Calculated properties

Within PET-OMAD-S (machine-learned potential), a neutral carbon vacancy in Hf$_3$NbCN$_2$ in Imm2, #44 (supercell size: 35 atoms, reference: pure elements) is found to have an E$_f$ of 1.37 eV.
GaAlAsSb in Cm, #8 was studied in r2SCAN+D3(BJ), where its formation energy equals 0.03 eV/atom.
Within DFT-PBEsol, Rb$_2$MgHF$_3$ in Immm, #71 is found to have a directionally averaged hole effective mass (harmonic mean) of 2.126 m_e, a G$_{VRH}$ of 20.61 GPa, an E$_{VRH}$ of 52.33 GPa, a VRH Poisson's ratio of 0.270 and a polycrystalline longitudinal sound velocity of 4.193 km/s.
Within DFT-PBEsol, CsSrTeF in P4/nmm, #129 is found to have a bulk modulus K of 28 GPa.
Within DFT-r2SCAN, a neutral Ca vacancy (8-fold site) in Ca5Ga2Al in Fmmm (32-atom cell) is found to have a near-Fermi-level density of states (DOS, window half-width ≈ 0.4 eV) of 0.768 states/eV per atom.
Within DFT-HSE06, C substituting for N in SrNbNO2 in P4mm (1 in 8) (remark: doubtful: it includes the strain energy of another functional's geometry) is found to have an energy of substitution of 4.29 eV.
A substitutional cadmium impurity at the gallium site (site 1 of 2) in MgScGa$_6$ in P4/mmm, #123 (1/24 substitution) was studied in DFT-r2SCAN, where its energy of substitution equals 0.25 eV.
Cr substituting for Mo in VMo2S4 in P-1 (1 in 8) was studied in DFT-r2SCAN (remark: doubtful: it includes the strain energy of another functional's geometry), where its energy of substitution equals 0.35 eV.
Within DFT (LDA), CuCd2GaSe4 in Pmn21 is found to have a computed band-gap energy of 0.16 eV.
Within DFT-PBEsol, the (11-20) Ir$_2$PdNi surface in R-3m, #166 (5.4 Å thick) is found to have a computed band-gap energy of 0.00 eV.
Within BEEF-vdW, the (100) La$_2$ScGe$_2$ surface in P4/mbm, #127 (14.9 Å thick) is found to have a near-Fermi-level density of states (DOS, window half-width ≈ 0.2 eV) of 0.924 states/eV per atom.
Within PET-OMat-S (machine-learned potential), Ca3Mg3In2Ga in P-62m is found to have a formation energy of -0.35 eV/atom.
A (010) film of SrSn2Se3 (about 11 Å thick (on the ordered crystal's own axes), with Te for the outermost Se) was studied in mTASK, where its EA equals 2.94 eV.
the (100) AgInBi surface in Immm, #71 (6.2 Å thick) was studied in SOGGA, where its E$_{vac}$ − E$_F$ equals 3.81 eV.
A neutral nickel vacancy (site 1 of 3) in V$_3$Ni$_5$ in Pbam, #55 (Ni-rich environment, 32 atoms per supercell) was studied in DFT-PBEsol, where its E$_f$ equals 2.28 eV.
A substitutional yttrium impurity at the lanthanum site in monoclinic lanthanum orthotantalate (with 25% yttrium) was studied in GW (G₀W₀@r2SCAN), where its computed largest E$_g$ near the Fermi energy equals 5.210 eV and its computed HOMO-LUMO energy gap ΔE$_{HL}$ equals 5.210 eV.
the (100) Ga$_3$Al$_2$As$_5$ surface in I-4m2, #119 (6.0 Å thick) was studied in DFT-r2SCAN, where its ⟨d$_{NN}$⟩ equals 2.439 Å, its extent of the slab's atomic coordinates along the surface normal equals 4.489 Å and its minimum nearest-neighbour distance equals 2.415 Å.
Within DFT-PBEsol, Pd$_8$Te$_7$Cl in P-3m1, #164 (distant dopant pair) (remark: doubtful) is found to have a pair association energy (negative favors association) of 0.156 eV.
A substitutional cobalt impurity at the nickel site in HfNi$_4$Au in F-43m, #216 (1/16 substitution) was studied in r2SCAN+rVV10, where its near-Fermi-level density of states (DOS, window half-width ≈ 0.4 eV) equals 0.696 states/eV per atom, its electron spin polarization in an energy window around E$_F$ equals -20.83 %, its net spin magnetisation per cell equals 3.31 μ_B and its largest atomic spin magnetic moment equals 1.595 μ_B.
the (100) Cd$_2$STe surface in Pmn2$_1$, #31 (8.7 Å thick) was studied in DFT-HSE06, where its EA equals 3.76 eV.
Within DFT-PBEsol, a neutral aluminum vacancy in MnAuCuAl in F-43m, #216 (supercell size: 32 atoms, reference: pure elements) is found to have an E$_f$ of 2.16 eV.
Within BEEF-vdW, a substitutional antimony impurity at the silicon site (site 1 of 2) in CaLaAgSi$_3$ in Fmmm, #69 (1/12 substitution) is found to have a near-Fermi-level density of states (DOS, window half-width ≈ 0.4 eV) of 0.399 states/eV per atom.
Within MGGAC, the (11-20) surface of RbAuTe in P63/mmc (9.4 Å film) is found to have an EA of 2.02 eV.
Within DFT-r2SCAN, a neutral gold vacancy (site 2 of 2) in MgAu$_6$Ag in P-6m2, #187 (24-atom simulation cell) is found to have a near-Fermi-level density of states (DOS, window half-width ≈ 0.4 eV) of 0.262 states/eV per atom.
Within MACE-MPA-0 (machine-learned potential), the V_Mg⁰ defect (6-fold site) in Mg2CuTeO6 in P1 (30-atom cell, chemical potentials of the pure elements) (remark: doubtful) is found to have an E$_f$ of 7.13 eV.
Within DFT-PBEsol, a substitutional rhodium impurity at the platinum site in PtNi$_3$CuAl$_3$ in P4mm, #99 (1/4 substitution) is found to have an energy of substitution of 0.12 eV.
Within DFT-r2SCAN, a substitutional lanthanum impurity at the calcium site in BaSrCa$_2$Pt in P2/m, #10 (1/12 substitution) is found to have a near-Fermi-level density of states (DOS, window half-width ≈ 0.4 eV) of 0.791 states/eV per atom.
Within MACE-MPA-0 (machine-learned potential), NiCoRuSi$_2$ in Pmma, #51 (remark: doubtful: the cell and its end members may not have kept one structure) is found to have a formation energy referenced to the Pmma phases of NiCo$_2$Si$_2$ and NiRu$_2$Si$_2$ of 6.522 meV per atom.
Within DFT-PBEsol, La$_8$Sb$_2$Te$_4$SeS in C2/m, #12 is found to have a formation energy of -1.65 eV/atom.
A substitutional barium impurity at the yttrium site in tetragonal yttrium dicarbide (1/8 substitution) was studied in DFT-PBEsol, where its near-Fermi-level density of states (DOS, window half-width ≈ 0.4 eV) equals 0.254 states/eV per atom.
A (10-10)-oriented film of BaSr (thickness ~11 Å, Eu replacing the outermost Ba atoms) was studied in rMS-RPBEl, where its E$_{vac}$ − E$_F$ equals 2.56 eV.
A substitutional silicon impurity at the gallium site in Cr$_3$GaN in R-3m, #166 (1/7 substitution) was studied in DFT-HSE06, where its near-Fermi-level density of states (DOS, window half-width ≈ 0.4 eV) equals 0.580 states/eV per atom.